Computed values

Crystal  Symmetry  Case  Functional  Remark  Result
amorphous InGaZnO4 (cooled at 270 K/ps)  -  Ga atom (bonded to 5 O at 1.86 to 2.03 Å), defect-free, quenched sample 4  r²SCAN with semicore states  such values missed their lab check; a learned potential made the glass; the sign means little, as η is near 1  ⁷¹Ga NMR quadrupolar coupling parameter C_Q 6.2 MHz
bare Mo(110) substrate  -  ordered monolayer of the phosphonic acid C4H11O3P (R-PO(OH)2 → RPO3H* + ½ H2, R = butyl), coverage 3.58 molecules nm⁻², 1 per surface cell  rev-vdW-DF2  this kind of calculation missed its lab check; such changes were mostly too negative  work function shift ΔΦ on coating -1.81 eV
amorphous 2:1:2 indium-gallium-zinc oxide  -  In atom (bonded to 5 O; 3.50 Å from the defect) at an O vacancy holding two H (charge +2; as one H on metal and a hydroxyl; the missing O was bonded to 2 In, 1 Ga and 1 Zn; nearest metals Zn at 1.9 Å, In at 2.2 Å, Ga at 2.4 Å, In at 2.6 Å and Zn at 3.2 Å)  r²SCAN  such values missed their lab check, which had only other elements; a learned potential made the glass  quadrupole coupling constant C_Q of ¹¹⁵In 307 MHz; quadrupolar asymmetry parameter ηQ 0.46
gas-phase oxidative addition WCp2 + NH3 → WH(NH2)Cp2  -  -  ωB97M-V//ωB97X-D3(BJ)  this method missed its lab check on transition metals' reaction enthalpies; strong spin-orbit coupling is left out  reaction enthalpy ΔHr (298 K) -102.8 kJ/mol; ΔGr at 1 bar and 100 °C -40.1 kJ/mol; ΔGr at 1 bar and 200 °C -23.9 kJ/mol; ΔGr at 1 bar and 300 °C -8.0 kJ/mol; ΔGr at 1 bar and 400 °C 7.6 kJ/mol
VSi2  P6222  H trapped at a vacancy of Si, H coordination: 2 V + 1 Si  r²SCAN  -  QTAIM atomic charge q(H) -0.42 e; V_Bader(H) 4.9 Å³
zinc-blende GaP  F-43m  Ru on Ga's site, net spin 1 μB at charge 0 and 2 μB at charge -1  DD-r²SCAN  the spin is unsure; such values missed their lab check  FWHM at 0 K of the luminescence from electron capture by a centre of charge 0 0.15 eV; emission linewidth at 0 K for hole capture by the -1 charge state 0.15 eV
wurtzite GaN  -  point defect Sb_N, net magnetization 1 μB (q = +3), 2 μB (q = +2)  DD-r²SCAN + one-dimensional multiphonon theory with HSE06 coupling  the spin is unsure; one vibration describes it poorly; other routes probably dominate; such values missed their lab check badly, and real capture can be far faster  electron-capture cross section of the +3 charge state at 300 K, direct multiphonon process 2.3e-19 cm²
SiH3OC(CH3)(CHC(CH3)(O)) adsorbed on Ni/Si-terminated NiSi(111)  -  -  detailed balance with unit sticking on r²SCAN+rVV10//rev-vdW-DF2  the same calculation in rev-vdW-DF2 missed its lab check on binding energies; a lower, chelated state may have been missed  log10(k_des/s⁻¹) at 200 °C -5.7; log10(k_des/s⁻¹) at 300 °C -1.4; log10(k_des/s⁻¹) at 400 °C 1.6
gaseous Si(NHtBu)  -  name: (tert-butylamido)silicon  r²SCAN-D4//ωB97X-D3(BJ)  not checked against measurements; a ground state's spin is unsure; the ion is at best metastable  adiabatic electron affinity 0.22 eV; vertical electron detachment energy of the anion 0.46 eV
Al(CH3)2ClF(ads) → Al(CH3)2F(ads) + Cl(ads) on IrAl(110) with mixed Al/Ir termination  -  -  harmonic transition-state theory on r²SCAN+rVV10//rev-vdW-DF2  the same calculation in rev-vdW-DF2 missed its lab check on barriers; only an estimate, as no saddle converged  log₁₀ of the forward rate constant kf (s⁻¹) at 200 °C 7.9; log₁₀ of the forward rate constant kf (s⁻¹) at 300 °C 8.7; log₁₀ of the forward rate constant kf (s⁻¹) at 400 °C 9.4; log10 of the reverse reaction rate per site in s⁻¹ at unit coverages and 300 °C 5.1
AlH* dissociation to Al* and H* on the Ir(111) surface  -  -  harmonic transition-state theory on r²SCAN+rVV10//rev-vdW-DF2  the same calculation in rev-vdW-DF2 missed its lab check on barriers; an earlier saddle may be higher  log₁₀ of the forward rate constant kf (s⁻¹) at 200 °C 11.8; log₁₀ of the forward rate constant kf (s⁻¹) at 300 °C 12.0; log₁₀ of the forward rate constant kf (s⁻¹) at 400 °C 12.2; log10 of the reverse reaction rate per site in s⁻¹ at unit coverages and 300 °C 11.7
monoclinic HfO2  P21/c  Si on Hf's site next to Sn on Hf's site, charge 0  r²SCAN  such values missed their lab check  O 1s initial-state CLS (binding-energy scale, perfect-crystal reference) of one atom at a distance of 2.9 Å from the defect centre 0.51 eV; O 1s initial-state CLS (binding-energy scale, perfect-crystal reference) of one atom at a distance of 3.0 Å from the defect centre 0.14 eV; O 1s initial-state CLS (binding-energy scale, perfect-crystal reference) of one atom at a distance of 3.3 Å from the defect centre -0.56 eV; O 1s initial-state CLS (binding-energy scale, perfect-crystal reference) of one atom at a distance of 3.6 Å from the defect centre 0.25 eV; O 1s initial-state CLS (binding-energy scale, perfect-crystal reference) of one atom at a distance of 3.7 Å from the defect centre -0.76 eV; O 1s initial-state CLS (binding-energy scale, perfect-crystal reference) of one atom at a distance of 4.2 Å from the defect centre -0.71 eV
Al2O3 bulk phase  R-3c  etch reaction 1/2 Al2O3(s) + 3 Hdmae(g) → Al(dmae)3(g) + 1.5 H2O(g) (dmae = 2-dimethylaminoethoxide)  RPBE//r²SCAN+rVV10  only r2SCAN+rVV10 has a lab check's verdict  overall reaction energy per atom removed 0.80 eV
aqueous conversion of [WO2(HPO4)(OH)(H2O)2]⁻ (distorted octahedral, singlet, ligand bound by 1 phosphoryl O, protonated at phosphoryl O) to [WO2(HPO4)(OH)]⁻ (trigonal bipyramidal, singlet, ligand bound by 2 phosphoryl O, protonated at phosphoryl O)  -  balanced by liquid water; ligand, in any protonation state: phosphate  PBE0-D3(BJ)/SMD//B3LYP-D4 with no outer waters  not checked against measurements  standard ΔG at 25 °C -9.6 kJ/mol
bare Ru(0001)  -  band of the up-and-down vibration of H bonded to three Ru (one mode per cell) at the reacting site after the step H2O → OH* + H* (H2O dissociates at a bond to H), 1.0 nm² cell  r²SCAN+rVV10  such values missed their lab check in r2SCAN+rVV10; the product may have lower forms  harmonic vibrational frequency 1140 cm⁻¹; harmonic frequency with H replaced by D 806 cm⁻¹
the gas-phase dissociative ionization e⁻ + MoCp2H → MoCp2⁺ + H + 2 e⁻  -  -  B2GP-PLYP-D3(BJ)//ωB97X-D3(BJ)  not checked against measurements  thermodynamic energy threshold E_thr at 0 K 8.62 eV
N-doped Σ3 (112)[1-10] symmetric tilt grain boundary of fcc Cu  -  Γ = 1/0.63 atoms/nm²  RPBE  only its sign in r2SCAN was checked against measurements  change in Griffith work of interfacial separation per solute atom (Rice-Wang, negative if embrittling), solute at the energetically preferred site on either fracture surface -0.75 eV
Si(NH2)3-NH2 + H2O reaction in aqueous solution (Si–N cleavage, silicon nitride cluster model)  -  +3 explicit H2O, pure H2O, associative  ωB97M-V/SMD//B3LYP-D4  this method missed its lab check  Gibbs free energy of the reactant complex relative to the separated reactants at 25 °C 12.5 kJ/mol; ΔG‡(TS1) vs. separated reactants (Si–O formation, 25 °C) 74.8 kJ/mol; Gibbs energy change from the separated reactants to the first intermediate (adduct) at 25 °C -5.3 kJ/mol; Gibbs energy ΔG of the 2nd intermediate (addition complex) relative to the infinitely separated reactants at 25 °C -5.2 kJ/mol; G_rel(TS2) at 25 °C (Si–N bond rupture, isolated reactants = 0) -5.0 kJ/mol; relative Gibbs energy of the post-reaction complex (25 °C, separated reactants as zero) -63.0 kJ/mol
ZrO2 (Pca2₁) doped with Ce at 6.25% of the cation sublattice  -  (001)-oriented film, ε = +2% (biaxial), one Zr30Ce2O64 special quasirandom structure, monodomain, x1 along the long cell axis, x3 along P referenced to fluorite  GGA-PBEsol  not checked against measurements  piezoelectric charge constant d33,f of a clamped film, perpendicular to the film plane -6.98 pm/V
amorphous SiOCN with 11% H (modelled as Si40O40N18C10H14)  -  reaction Si-O + H2 → Si-H + H-O of one molecule with one Si-O bond, at one 1.62 Å bond picked as typical, with the attacked Si bonded to 3 O and 1 N, and the leaving O to 2 Si at an angle of 120° to the bond  r²SCAN on r²SCAN+rVV10 geometries  the same calculation in r2SCAN+rVV10 missed its lab check on reaction energies; the glass is a bond-switching model; the attacked bond doesn't fully break  overall reaction energy from the free gas molecule and guest-free glass to the product (negative if downhill) 1.78 eV
Ti at the coincidence interface of Mo(110) with β-Si3N4(0001)  -  one solute atom per 1.05 nm², matched at 15:2 surface cells, rotated by 19.5°, Si3N4 strained by 3.6% and 1.5%  r²SCAN  not checked against measurements; an idealized interface, with no sites tried inside the Si3N4; includes a transfer of charge that parted faces wouldn't have  free-surface segregation energy of a solute from a substitutional site in bulk Mo to the Si3N4 fracture surface (negative if bound) -0.69 eV
process RuOCl4(g) + e⁻ → RuOCl3(g) + Cl⁺(g) + 2e⁻  -  -  PBE0-D3(BJ)//ωB97X-D3(BJ)  not checked against measurements  thermodynamic energy threshold E_thr at 0 K 14.49 eV
H-capped silicon (100)-(2×1) surface, one H on each atom of the dimers  -  reaction HfI4 → HfI3* + I* (opening one of the surface's Si-Si bonds), lateral cell area 1.18 nm², under 10 Pa of gas  transition-state theory on HSE06-D3(BJ)//r²SCAN+rVV10  r2SCAN+rVV10 missed its lab check on sticking probabilities; a lower path may exist; with estimated vibrations  log10 k_fwd (k_fwd in s⁻¹, adsorbed reactant) at 250 °C -9.2
pair of neutral Cl and Tc atoms in vacuum  -  lowest electronic state found, relative to the separated-atom limit  scalar-relativistic PBE0  not checked against measurements  pair interaction energy at an interatomic distance of 2 Å -3.184 eV
aqueous cleavage of the Si-Si bond of SiH3-SiH3 (a cluster model of silicon) by water (helped by H3PO4)  -  3 additional explicit water molecules, 1 M etchant, direct pathway without adduct formation  PBE0-D3(BJ)/SMD//B3LYP-D4  this method missed its lab check; the change with temperature is unreliable  base-10 logarithm of the per-bond Eyring rate in s⁻¹ at 80 °C and an etchant concentration of 1 mol L⁻¹ -9.1; base-10 logarithm of the per-bond Eyring rate in s⁻¹ at 160 °C and an etchant concentration of 1 mol L⁻¹ -6.7
germanium-doped Hf0.5Zr0.5O2, antipolar orthorhombic phase (Pbca), dopant concentration 3.12% of cation sites  -  unstressed, disorder represented by a single Zr16Hf15GeO64 quasirandom cell  GGA-PBEsol  not checked against measurements  calculated band gap (counting any defect levels) 3.39 eV
Si36N22C28H54 model of a-SiCN:H at 39 at% H  -  reaction Si-C + HF → Si-F + H-C of one molecule with one Si-C bond, single site chosen for a low-energy transition state: bond length 1.92 Å, Si under attack with 2 N and 2 C neighbors, departing C with 1 H and 3 Si neighbors and angles to the bond of 93°, 102° and 146°  rev-vdW-DF2 on r²SCAN+rVV10 geometries  not checked against measurements; the glass is a bond-switching model  insertion energy of the intact molecule from the gas phase to a site beside the bond in the empty glass -0.32 eV
bond scission in a free SnH2(CF3) molecule to form SnH2 and CF3  -  -  B2GP-PLYP-D3(BJ)//ωB97X-D3(BJ)  not checked against measurements  bond dissociation energy at 0 K 1.60 eV
amorphous In-Ga-O with In:Ga = 3:1  -  In atom (bonded to 6 O; 3.45 Å from the defect) at interstitial H (charge +1; as a hydroxyl; nearest metals In at 2.4 Å, Ga at 2.6 Å, In at 2.7 Å, In at 2.9 Å and Ga at 3.2 Å)  HSE06 on r²SCAN geometries  such values missed their lab check, which had only other elements; a learned potential made the glass  quadrupole coupling constant C_Q of ¹¹⁵In 165 MHz
the aqueous equilibrium [Ru(NH3)5(H2O)]³⁺ + NH3 ⇌ [Ru(NH3)6]³⁺ + H2O  -  -  PBE0-D3(BJ)/SMD//B3LYP-D4 with 12 explicit outer waters  the same calculation in ωB97M-V/SMD missed its lab check; the method's mean absolute error on like measurements is 2.2 log units  log10 of the stability constant at 25 °C 6.3
one silicon atom incorporated at the niobium lattice site 4.1 Å below the NbSi2 (10-12) surface terminated by silicon  -  -  r²SCAN+rVV10 on rescaled rev-vdW-DF2 geometries  the same calculation in rev-vdW-DF2 missed its lab check on pure metals  substitution energy of Si for Nb relative to bulk Si and bulk Nb 4.43 eV
gaseous Hf(MeCp)Me⁻  -  doublet, anion of: methyl(methylcyclopentadienyl)hafnium  r²SCAN-D4//ωB97X-D3(BJ)  -  ΔE_elec (quartet − doublet) 0.26 eV